[r2SCAN+rVV10] F18P2PbXe3 [C2/m]: shortest P–F bond length = 1.59 Å, shortest Xe–F bond length = 2.00 Å, shortest Pb–F bond length = 2.45 Å